DFT results

α-SnO (space group P4/nmm, #129), Ba-on-Sn substitution (Ba(Sn)) by r2SCAN+rVV10 → distance from the Ba atom to its nearest neighbour, O (charge 0) 2.59 Å, displacement of the Ba atom from the lattice site (charge 0) 0.34 Å
Ga1 In1 O4 Zn1 (space group R3m, #160), Ba-on-In substitution (Ba(In)) by HSE06 → distance from the Ba atom to its nearest neighbour, O (charge 0) 2.41 Å, displacement of the Ba atom from the lattice site (charge 0) 0.40 Å, distance from the Ba atom to its nearest neighbour, O (charge -1) 2.46 Å, displacement of the Ba atom from the lattice site (charge -1) 0.41 Å
rocksalt MgO, Ba-on-Mg substitution (Ba(Mg)) by HSE06 → distance from the Ba atom to its nearest neighbour, O (charge +1) 2.25 Å, displacement of the Ba atom from the lattice site (charge +1) 0.01 Å, distance from the Ba atom to its nearest neighbour, O (charge 0) 2.36 Å, displacement of the Ba atom from the lattice site (charge 0) 0.00 Å
cassiterite (SnO2), Ba-on-Sn substitution (Ba(Sn)) by r²SCAN → distance from the Ba atom to its nearest neighbour, O (charge -2) 2.38 Å, displacement of the Ba atom from the lattice site (charge -2) 0.46 Å